First-principles data

- HfF$_4$ on amorphous HfO$_2$ with 6.7 OH/nm², coverage 0.84 per nm², intact: r²SCAN+rVV10 (remark: not checked against measurements; one small patch, and a learned potential made the glass) adsorption energy (negative if bound) -3.47 eV
- H2 adsorbed on Ru(0001) precovered with 2.9 tmm per nm², 1.02 nm² cell, tmm: trimethylenemethane: rev-vdW-DF2 (remark: this method missed its lab check on clean surfaces; an adsorbed state may be short-lived) adsorption energy (negative if bound) -0.28 eV